MoSi2-type CuZr2
functional: PET-OMat-S (machine-learned potential)
frequency of the lowest Γ-point optical mode (negative values denote imaginary frequencies): 126.2 cm-1

CuAl in Fd-3m, cubic
functional: MACE-MPA-0 (machine-learned potential)
frequency of the lowest Γ-point optical mode (negative values denote imaginary frequencies): 110.7 cm-1